DFT results

At the HSE06 level, Va_Pt^0 (4-fold site) in LaPt4Zn2Al (R-3m, #166) (32-atom cell) shows a density of electronic states g(E) within roughly 0.4 eV on either side of the Fermi level of 0.355 states/eV per atom.
According to HSE06, Mo_Nb in Nb2Ni (I4/mcm, #140) (1 in 16) has a density of electronic states g(E) within roughly 0.4 eV on either side of the Fermi level of 0.769 states/eV per atom.
According to SOGGA, As substituting for Si in Ba2Pt5Si (I4mm) (1 in 4) has a density of electronic states g(E) within roughly 0.4 eV on either side of the Fermi level of 0.333 states/eV per atom.
According to HISS, Pd_Rh in full-Heusler LiRhGa2 (1 in 8) has a density of electronic states g(E) within roughly 0.4 eV on either side of the Fermi level of 0.280 states/eV per atom.
According to optPBE-vdW, a neutral H interstitial in W3Mo5 (P4mm) (32-atom cell) has a density of electronic states g(E) within roughly 0.4 eV on either side of the Fermi level of 0.638 states/eV per atom.
At the r2SCAN+rVV10 level, In_i^0 in InCoF6 (R-3, #148) (32-atom cell) (remark: doubtful: the cells may differ in a second way, such as a distortion that only some of them made, so their differences needn't come from the stated change) shows a density of electronic states g(E) within roughly 0.4 eV on either side of the Fermi level of 0.181 states/eV per atom.
According to r2SCAN+SOC, Re_Ag in PtAg3 (Pm-3m, #221) (1 in 24) has a density of electronic states g(E) within roughly 0.4 eV on either side of the Fermi level of 0.367 states/eV per atom.
At the optB88-vdW level, Ta_Hf^0 (site 2 of 2) in Hf3TaSe8 (P-3m1, #164) (36-atom cell) shows a density of electronic states g(E) within roughly 0.4 eV on either side of the Fermi level of 0.328 states/eV per atom.
At the HSE06+D3(BJ) level, Va_Ni^0 (8-fold site) in VNi2Te3 (P2_1/m, #11) (24-atom cell) shows a density of electronic states g(E) within roughly 0.4 eV on either side of the Fermi level of 0.372 states/eV per atom.
According to HSE06, LaIr3Pt2 (P6/mmm) has a density of electronic states g(E) within roughly 0.4 eV on either side of the Fermi level of 0.556 states/eV per atom.
According to HSE06, La_i^0 in La6Ge2Te3S (P-1, #2) (36-atom cell) has a density of electronic states g(E) within roughly 0.4 eV on either side of the Fermi level of 0.361 states/eV per atom.
At the WC level, Ba2Nb5O9 (P4/mmm, #123) shows a density of electronic states g(E) within roughly 0.4 eV on either side of the Fermi level of 0.206 states/eV per atom.
At the optB88-vdW level, Fe2Co3Ir7 (Cmmm, #65) shows a density of electronic states g(E) within roughly 0.4 eV on either side of the Fermi level of 1.260 states/eV per atom, a spin polarization near E_F of -2.68 % and a highest spin magnetic moment among all atomic sites of 2.479 Bohr magnetons.
At the HSE06 level, Pd5Ag2Au (Cmmm, #65) shows a density of electronic states g(E) within roughly 0.4 eV on either side of the Fermi level of 0.591 states/eV per atom, a G_Hill of 36.33 GPa, an isotropic Young's modulus in the Voigt–Reuss–Hill (VRH) scheme of 100.5 GPa, an alloy formation enthalpy from the Cmmm parent compounds Pd5Ag3 and Pd5Au3 of 1.337 meV/atom, a ν_VRH of 0.384 and a v_L (polycrystal) of 3.947 km s⁻¹.
At the r2SCAN level, TaNb2MoW2 (C2/m, #12) shows a density of electronic states g(E) within roughly 0.4 eV on either side of the Fermi level of 0.715 states/eV per atom and an alloy formation enthalpy from the P2/m parent compounds TaNb2Mo3 and TaNb2W3 of -1.111 meV/atom.
According to HSE06, a neutral Cu vacancy (site 2 of 3) in Ca2YCu9 (C2/m) (36-atom cell) has a density of electronic states g(E) within roughly 0.4 eV on either side of the Fermi level of 0.413 states/eV per atom.
According to LDA, Zn substituting for Ni in Na2NiH4 (I4/mmm) (1 in 9) has a density of electronic states g(E) within roughly 0.4 eV on either side of the Fermi level of 0.150 states/eV per atom.
According to HSE06+D3(BJ), Bi_W (next to 1 S and 5 Se) in TaW3S3Se5 (P1, #1) (1 in 6) has a density of electronic states g(E) within roughly 0.4 eV on either side of the Fermi level of 0.325 states/eV per atom.
According to r2SCAN+SOC, Zr_Mo in MoP (P3m1, #156) (1 in 18) has a density of electronic states g(E) within roughly 0.4 eV on either side of the Fermi level of 0.412 states/eV per atom.
At the SCAN+rVV10 level, Pb_Ti in TiPdTe4 (P-3m1, #164) (1 in 4) shows a density of electronic states g(E) within roughly 0.4 eV on either side of the Fermi level of 0.410 states/eV per atom.
At the HSE06 level, Va_Cu^0 in Ba3CuIn (C2/m, #12) (30-atom cell) shows a density of electronic states g(E) within roughly 0.4 eV on either side of the Fermi level of 0.855 states/eV per atom.
At the r2SCAN+SOC level, C_i^0 in Nb2MoSi2 (P4/mbm, #127) (30-atom cell) shows a density of electronic states g(E) within roughly 0.4 eV on either side of the Fermi level of 0.618 states/eV per atom.
According to HSE06, NbCr4Ga (F-43m, #216) has a density of electronic states g(E) within roughly 0.4 eV on either side of the Fermi level of 0.361 states/eV per atom.
According to r2SCAN, Fe3Ni (I4/mmm) has a density of electronic states g(E) within roughly 0.4 eV on either side of the Fermi level of 0.623 states/eV per atom, a spin polarization near E_F of -57.61 % and a highest spin magnetic moment among all atomic sites of 3.041 Bohr magnetons.
At the r2SCAN level, In_Sn in ordered Sn0.125Si0.875 (P2_1/m, #11) (1 in 8) shows a density of electronic states g(E) within roughly 0.4 eV on either side of the Fermi level of 0.132 states/eV per atom.
According to vdW-DF-C09, ordered VSe0.25S0.75 (Pm, #6) has a density of electronic states g(E) within roughly 0.4 eV on either side of the Fermi level of 0.872 states/eV per atom.
According to HSE06, C_Si in hexagonal Ti5Si3 (5.56% C) has a density of electronic states g(E) within roughly 0.4 eV on either side of the Fermi level of 0.415 states/eV per atom.
At the HSE06 level, a neutral Y vacancy (14-fold site) in Y4O (Pm-3m) (35-atom cell) shows a density of electronic states g(E) within roughly 0.4 eV on either side of the Fermi level of 0.924 states/eV per atom.
At the SOGGA11 level, Ti_Ta (next to 2 Mo, 2 Ta and 4 W) in Ta3W3Mo2 (Amm2, #38) (1 in 12) shows a density of electronic states g(E) within roughly 0.4 eV on either side of the Fermi level of 0.639 states/eV per atom.
At the HSE06 level, V substituting for Ni in Ni3In (P63/mmc) (1 in 18) (remark: doubtful: the cell isn't fully relaxed) shows a density of electronic states g(E) within roughly 0.4 eV on either side of the Fermi level of 0.258 states/eV per atom, a spin polarization near E_F of 8.53 %, a M_tot per cell of 15.04 Bohr magnetons and a highest spin magnetic moment among all atomic sites of 2.011 Bohr magnetons.
According to PBEsol, Ag substituting for Cu in CeCu2In (Fm-3m) (1 in 16) has a density of electronic states g(E) within roughly 0.4 eV on either side of the Fermi level of 2.103 states/eV per atom.
According to rev-vdW-DF2, Ir_W in WAl12 (Im-3, #204) (1 in 4) (remark: doubtful) has a density of electronic states g(E) within roughly 0.4 eV on either side of the Fermi level of 0.292 states/eV per atom.